Simulation summary

crystal	symmetry	functional	remark	result
ordered Ge<sub>0.4</sub>Si<sub>0.6</sub>Se	No. 4	r2SCAN+rVV10	-	net magnetic moment 0.00 μB/atom
YV<sub>5</sub>Co<sub>3</sub>	No. 156	r2SCAN meta-GGA	the magnetic order is undecided	largest atomic moment 1.46 μB; magnetisation 0.06 T; size of the spin polarisation at Fermi level 21 %